Q: What does r2SCAN give for rhombohedral LaCuAu4In2 in R-3m?
A: The quadrupole coupling size (Cu) is 8.22 MHz, the highest NQR line (Cu) is 4.11 MHz, the field gradient Vzz (In) is 2.91 ×10²¹ V/m², the field gradient's asymmetry (In) is 0.00, the quadrupole coupling size (In) is 54.4 MHz and the highest NQR line (In) is 9.06 MHz.

Q: What does r2SCAN+rVV10 give for Cu2MnSnTeSe3 in Cm?
A: The quadrupole coupling size (Mn) is 12.4 MHz, the highest NQR line (Mn) is 3.63 MHz, the field gradient Vzz (Sn) is -2.87 ×10²¹ V/m², the field gradient's asymmetry (Sn) is 0.27, the field gradient Vzz (Te) is 44.7 ×10²¹ V/m² and the field gradient's asymmetry (Te) is 0.08.